HSE gives the (110) surface of Sc2Zr2O7 (space group C2/m) (15.8 Å film) a VBM depth below vacuum of 7.83 eV.

GGA-PBEsol predicts that the (110) surface of Mg4La5Al (space group P4/mmm) (10.9 Å film) has an electron work function of 3.25 eV.

SevenNet-0 (machine-learned potential) predicts that NaHf2ZrO6 (space group Cm) has an enthalpy of formation of -3.08 eV per atom.

revTPSS gives Rb2PdSe2 (space group Immm) a computed electronic band gap of 0.98 eV.